DFT results

| Crystal | Space group | Functional | Result |
|---|---|---|---|
| Y₂NiIr₃Si₄ | P-4m2 | r2SCAN | mean Bader charge (Y) 1.81 e; mean Bader charge (Ni) -0.28 e; mean Bader charge (Ir) -2.37 e; mean Bader charge (Si) 0.94 e |
| Zr2Ru5Si2Sb | P4/mbm | r2SCAN | mean Bader charge (Zr) 1.75 e; mean Bader charge (Ru) -0.96 e; mean Bader charge (Si) 0.52 e; mean Bader charge (Sb) 0.23 e |
| La₃Zn₈In₃ | Immm | r2SCAN | mean Bader charge (La) 1.42 e; mean Bader charge (Zn) -0.41 e; mean Bader charge (In) -0.33 e |
| CsZr₂Cl₇ | P2₁/m | r2SCAN+rVV10 | mean Bader charge (Cs) 0.89 e; mean Bader charge (Zr) 1.99 e; mean Bader charge (Cl) -0.70 e |